With SevenNet-0 (machine-learned potential), we obtain for HfO6Pb2Ta [P4/mmm] a ΔEf of -2.33 eV per atom.
Calculations on Cs2N2TeZn3 [P6/mmm] with MACE-MPA-0 (machine-learned potential) yield a ΔEf of -0.17 eV per atom.
Calculations on Ge2SnV [P-4m2] with LAK yield a ΔEf of 0.48 eV per atom.
Calculations on MoO6W [P4mm] with PBEsol (remark: doubtful: it includes the strain energy of another functional's geometry) yield a ΔEf of -2.07 eV per atom.
Calculations on GeIr4Si3 [Pm] with PBE (remark: doubtful: it includes the strain energy of another functional's geometry) yield a ΔEf of -0.57 eV per atom.
Calculations on CuIn [Pm-3m] with LDA (remark: doubtful: it includes the strain energy of another functional's geometry) yield a ΔEf of 0.14 eV per atom.
Calculations on Hf3O8Sn [Cmmm] with MACE-MPA-0 (machine-learned potential) yield a ΔEf of -3.13 eV per atom.
With TPSS, we obtain for SnSi3C2Ge2 [Pmm2] (remark: doubtful: it includes the strain energy of another functional's geometry) a ΔEf of 0.34 eV per atom.
With PET-OMAD-S (machine-learned potential), we obtain for GaIn2Sb3 [P3m1] a ΔEf of -0.07 eV per atom.
Calculations on Au2CGeO [Amm2] with PBE+D3(BJ) (remark: doubtful: it includes the strain energy of another functional's geometry) yield a ΔEf of 0.45 eV per atom.
With PBE, we obtain for HfTe8VZr2 [P3m1] (remark: doubtful: it includes the strain energy of another functional's geometry) a ΔEf of -0.71 eV per atom.
With PBEsol, we obtain for AlAs2Ga2Sb [Cm] (remark: doubtful: it includes the strain energy of another functional's geometry) a ΔEf of -0.24 eV per atom.
With PBE+D3(BJ), we obtain for CaCl2H2Rb2 [P4/mmm] a ΔEf of -1.34 eV per atom.
Calculations on tetragonal PdO [P42/mmc] with MACE-MPA-0 (machine-learned potential) yield a ΔEf of -0.58 eV per atom. Experiment gives it a formation enthalpy of -112 kJ/mol.
With PBE, we obtain for Ag2GeO2 [C2/c] (remark: doubtful: it includes the strain energy of another functional's geometry) a ΔEf of -0.51 eV per atom.
With optB88-vdW, we obtain for In4S3Se [P-3m1] (P-3m1 configuration, 0% heteroatomic pairs) (remark: doubtful: it includes the strain energy of another functional's geometry) a ΔEf of -0.58 eV per atom.
With PBE, we obtain for ErLa4V5 [P4/mmm] a ΔEf of 0.41 eV per atom.
With PBE, we obtain for H2PbCo2As2O10 [C2/m] a ΔEf of -1.11 eV per atom.
Calculations on cubic lanthanum(III) oxide [Ia-3] with LDA (remark: doubtful: it includes the strain energy of another functional's geometry) yield a ΔEf of -3.63 eV per atom. Experiment gives La2O3 (P-3m1) a formation enthalpy of -1790 kJ/mol (298 K).
With LDA, we obtain for Ba2O9SrTi3 [Cmmm] (remark: doubtful: it includes the strain energy of another functional's geometry) a ΔEf of -3.68 eV per atom.
Calculations on rhombohedral tungsten(IV) sulfide with rVV10 yield a ΔEf of -0.90 eV per atom. In experiments on WS2 (P63/mmc), the formation enthalpy is -62 kcal/mol (298 K).
With PET-OMat-S (machine-learned potential), we obtain for GeIr3Si2Ti3 [P-62m] a ΔEf of -0.86 eV per atom.
Calculations on AlLaMgO4 [I4mm] with SevenNet-0 (machine-learned potential) yield a ΔEf of -2.46 eV per atom.
Calculations on FeHS2 [Cmcm] with PBEsol (remark: doubtful) yield a ΔEf of -0.30 eV per atom.
With PBE, we obtain for AgLi2N [P4/mmm] (remark: doubtful: it includes the strain energy of another functional's geometry) a ΔEf of -0.10 eV per atom.
Calculations on NbSi4W [I41/amd] with r2SCAN yield a ΔEf of -0.37 eV per atom.
With PBEsol, we obtain for Cd2MgTe8Zn5 [P3m1] (remark: doubtful: it includes the strain energy of another functional's geometry) a ΔEf of -0.42 eV per atom.
With PBEsol, we obtain for CaF4Mg [Pmn21] (remark: doubtful: it includes the strain energy of another functional's geometry) a ΔEf of -3.63 eV per atom.
With PET-OMat-S (machine-learned potential), we obtain for SnGe4Se5 [R3m] a ΔEf of -0.26 eV per atom.
Calculations on Co2RuSi6 [P-3m1] with PET-OMat-S (machine-learned potential) yield a ΔEf of -0.38 eV per atom.
Calculations on Sn2GeSi [Cm] with PET-MAD-S 1.6 (machine-learned potential) yield a ΔEf of 0.33 eV per atom.
With optB88-vdW, we obtain for Co6Ga2HfNbTa2 [P3m1] a ΔEf of -0.32 eV per atom.